| compound | symmetry | system | method | result |
|---|---|---|---|---|
| (010)-oriented orthorhombic BaPdCl4 surface | #60 | 6.2 Å film | PBEsol | VBM depth below vacuum 5.79 eV |
| Ga5Al2PAs6 | I-4m2 | Sb substituting for As (site 2 of 3), 1 in 12 | HSE06 | calculated largest gap near EF 1.513 eV; calculated energy of the lowest unoccupied state relative to the highest occupied state 1.513 eV |